WTiNaO$_4$ (space group P3m1) / PBE+D3(BJ) / net magnetization 0.10 μB/atom